When the Ti_Nb defect in double perovskite Sr2DyNbO6 is calculated with HSE06 (remark: further charges may be stable; 4f levels left out), the (+/-) level relative to the valence band maximum is 1.21 eV and the (+/-) level's depth below the conduction band minimum is 3.66 eV.
We ran r²SCAN on a statistically disordered mixed crystal of Fe0.267Co0.733Ti2S4 (space group C2/m) and found that its average magnitude of the local Co spin moment (atomic spheres) is 1.83 μB, its average magnitude of the local Fe spin moment (atomic spheres) is 3.02 μB and its average magnitude of the local Ti spin moment (atomic spheres) is 0.30 μB.
We ran r2SCAN+rVV10 on MoTe2 (space group P-6m2) and found that its single-layer electron affinity is 3.89 eV, its layer thickness z_max − z_min from atomic coordinates is 3.59 Å, its single-layer strain on separation from the parent crystal is 0.0 %, its stacking period per layer in the parent crystal is 7.83 Å and its shortest interlayer contact is 4.24 Å.
We ran r2SCAN+rVV10 on the V_Ba^0 defect in orthorhombic Ba2BiFeSe5 (space group Pnma) (Ba-rich) and found that its ΔEf is 7.2 eV.